Simulation summary

Compound & Case & Functional & Remark & Result \\
\hline
Ni/Si-terminated NiSi(111) with one Ni atom 4.0 Å below the surface replaced by Sn & cell edges b₀ < a₀ < c₀ & r2SCAN+rVV10 on rescaled rev-vdW-DF2 geometries & the same calculation in rev-vdW-DF2 missed its lab check on pure metals; metastable, as a structure with a displaced host atom lies over 1 eV lower & substitution energy (Sn taken from solid α-Sn, Ni returned to ferromagnetic solid Ni) 4.07 eV \\
amorphous InGaZnO4 of low density (5.53 g/cm³) & O atom (bonded to 1 In and 2 Ga; 2.92 Å from the defect) at interstitial H (charge -1; as H on metal; nearest metals In at 1.8 Å, In at 2.3 Å, Ga at 3.2 Å, Zn at 3.5 Å and Ga at 3.5 Å) & DFT-r2SCAN & such values missed their lab check; a learned potential made the glass; usually not the lowest form at this charge & NQCC C_Q for ¹⁷O 5.72 MHz; η_Q 0.37 \\
unimolecular gas-phase decomposition of Fe(CO)2(NO) to Fe(CO)(NO) + CO & - & ωB97M-V//ωB97X-D3(BJ) & not checked against measurements; spin-contaminated & bond dissociation energy at 0 K 1.10 eV \\
densified glassy SiO2 & reaction Si-O + H2O → Si-OH + H-O of one molecule with one Si-O bond, single typical site: bond length 1.63 Å, Si under attack with 4 O neighbors, departing O with 2 Si neighbors and a bond angle of 131° & transition-state theory on r2SCAN+rVV10 & not checked against measurements; the glass is a bond-switching model; other bonds change too; the attacked bond doesn't fully break; no tunnelling or back reaction & decadic logarithm of the rate in s⁻¹, normalised per bond, with the dissolved molecules in equilibrium with 1 bar of gas at 400 °C -7.2; decadic logarithm of the rate in s⁻¹, normalised per bond, with the dissolved molecules in equilibrium with 1 bar of gas at 900 °C -2.0 \\